Calculated properties

compound; space group; theory; remark; ΔEf [eV per atom]
ZrWC; P-62m, hexagonal; RPA@r²SCAN; -; 0.05
Fr₂CuAgS₄; Amm2, orthorhombic; HSE06; -; -0.51
BaCaLa₂Rh; P4/mmm, tetragonal; LAK; doubtful: it includes the strain energy of another functional's geometry; -0.32
Hg₂SnGeP₄; I-4, tetragonal; LDA; -; 0.01
Cs₂K₂Cd₄As₃P; Cm, monoclinic; r²SCAN+D3(BJ)-ATM; -; -0.51
Ta₂W₂Ru; I4/mmm, tetragonal; optB86b-vdW; -; -0.20
TaTiMo₁₀; P-1, triclinic; SOGGA; doubtful: it includes the strain energy of another functional's geometry; -0.10
CaC₂N₂Se₂; C2/c, monoclinic; BLYP; doubtful: it includes the strain energy of another functional's geometry; -0.42